* V4CN3 (P2/m, no. 10), at the lattice parameters of Nb4CN3: r²SCAN mean NN distance 2.185 Å, average V-site bond length (6 nearest neighbors) 2.216 Å
* Sr3SSe2 (Immm): GGA-PBEsol atomic volume 28.8 Å^3/atom
* Al3NP2 (P3m1, no. 156), P = 5 GPa: B3PW91 calculated VBM–CBM gap 1.45 eV
* Hg5ZnS2Te4 (P3m1, no. 156): HSE calculated VBM–CBM gap 0.00 eV
* Pt3Mg5 (Cmmm, no. 65): PET-OMat-S (machine-learned potential) (remark: without LO-TO splitting) top zone-centre optical mode 374 1/cm
* AlFeMnW (F-43m, no. 216): SCAN density of electronic states g(E) within roughly 0.2 eV on either side of the Fermi level 0.107 states/eV per atom
* CaRbCsBrI3 (Imm2, no. 44): HSE atomic volume 47.9 Å^3/atom
* GaIn5P4Sb2 (C222, no. 21), ε_[010] = +0.5%, uniaxial: MACE-MPA-0 (machine-learned potential) (remark: without LO-TO splitting) top zone-centre optical mode 306 1/cm